Simulation summary

At the DFT (r2SCAN) level, Zr3GeSn2 (Cm) shows a volume of 21.9 Å³/atom.

According to MACE-MPA-0 (machine-learned potential), rhombohedral Pb₄GeSeTe₄ (R3m) (+1.6% biaxial strain parallel to (0001)) has a volume of 33.3 Å³/atom.

At the r2SCAN+rVV10 level, cubic Ba₂HfTiO₆ (barium hafnium titanium oxide) (Fm-3m) shows a volume of 13.5 Å³/atom.

At the MACE-MPA-0 (machine-learned potential) level, monoclinic In₄SiO₈ (C2/m) shows a volume of 13.6 Å³/atom.

At the DFT-PBE level, TbNi3Sn2 (P-62m) shows a volume of 17.6 Å³/atom.

At the DFT-PBE level, monoclinic IrPd₃Si₄ (iridium palladium silicide) (Pm) shows a volume of 14.9 Å³/atom.

At the RPBE level, hexagonal TaNbC₂ (tantalum niobium carbide) (P-6) (under an applied pressure of 5 GPa) shows a volume of 12.1 Å³/atom.

According to PET-OMat-S (machine-learned potential), BeZnSe2 (P3m1) has a volume of 20.4 Å³/atom.